{"compound": "I6 Na1 Ta1", "space_group": "C2/m", "method": "r2SCAN+D3(BJ)", "calculated direct band gap [eV]": 1.244}